compound, system, theory, result
"third transition state, F⁻(aq) cleavage of Si-Ge in Si(GeH₃)(OH)F-GeH₃ (cluster model of SiGe)", "3 further explicit waters, etchant at 1 mol/L, associative path; at this point: H transfer", B3LYP-D4/C-PCM, Si–Ge distance to the leaving group 4.223 angstrom; abs(ν_imag) 856 1/cm
first intermediate in the cleavage of the Si–Ge bond of the SiGe cluster model Si(GeH₃)(OH)₂-GeH₃ by OH⁻ in water, "no further explicit waters, etchant at 1 mol/L, associative path; at this point: adduct", B3LYP-D4/C-PCM, Si–Ge distance to the leaving group 2.637 angstrom
transition state for acid hydrolysis of the Si-Ge bond of Si(GeH₃)₃-GeH₃ (a SiGe cluster model) by H₃O⁺ in water, "3 further explicit waters, etchant at 1 mol/L, direct path with no adduct; at this point: Si-O forms, Si-Ge breaks and 2 H transfers", B3LYP-D4/C-PCM, Si–Ge distance to the leaving group 3.395 angstrom; abs(ν_imag) 102 1/cm; length of the forming Si–O bond 1.831 angstrom; ∠(incoming group···central atom–leaving group) 173 degrees
the first transition state in the aqueous cleavage of the Si-Ge bond of SiH(OH)2-GeH3 (a cluster model of SiGe) by HF with H3O⁺, "3 further explicit waters, etchant at 1 mol/L, its parts already together, associative path; at this point: Si-F forms and H transfer", B3LYP-D4/C-PCM, Si–Ge distance to the leaving group 2.393 angstrom; abs(ν_imag) 150 1/cm; length of the forming Si–F bond 2.045 angstrom; ∠(incoming group···central atom–leaving group) 81 degrees